BeS (P42/mnm, no. 136) by r²SCAN -> per-atom electron population of the occupied S(3p) states 4.5, normalized first moment of the occupied S 3p projected density of states about the VBM -2.71 eV
Y3Ca3Ge4 (Amm2, no. 38) by r²SCAN -> per-atom electron population of the occupied Y(4d) states 2.1, band center ε_4d − E_F of occupied Y states -1.58 eV, per-atom electron population of the occupied Ge(4s) states 1.5, band center ε_4s − E_F of occupied Ge states -8.25 eV, per-atom electron population of the occupied Ge(4p) states 3.5, band center ε_4p − E_F of occupied Ge states -2.07 eV